Calculated properties

Compound	Case	Functional	Remark	Result
bilayer of α-In2Se3-type In2Te3 (fourfold side down) on α-In2Se3-type In2Te3 (fourfold side up) in AcBbA BaAcB stacking	site letters run upward through the stack, cations lowercase and anions uppercase	rev-vdW-DF2	not checked against measurements; sensitive to the choice of valence shells	interlayer spacing between the facing atomic planes 3.298 Å
SnSSe (Se-Sn-S from the bottom) on GaSe bilayer with the GaSe layer on AbbA and the SnSSe layer on BaC sites	stacking sequence read from the bottom up, capital letters denote anions, lattice-matched by strain	optB86b-vdW	not checked against measurements; sensitive to the choice of valence shells	interlayer spacing between the facing atomic planes 3.160 Å
stack of two α-In2Se3-type In2S3 quintuple layers in the AbBcA BaCcB configuration with their tetrahedrally coordinated sides at the outer surfaces	+2% equibiaxial strain, bottom-up stacking notation, uppercase anions	optB86b-vdW	not checked against measurements	interlayer spacing between the facing atomic planes 2.843 Å; electrostatic potential step (vacuum above minus below) 3.0 mV; interlayer shear mode of rigid layers 16.6 cm-1; interlayer breathing mode of rigid layers 26.5 cm-1; mean electrostatic potential at the upper layer's atoms minus the lower's 3.0 mV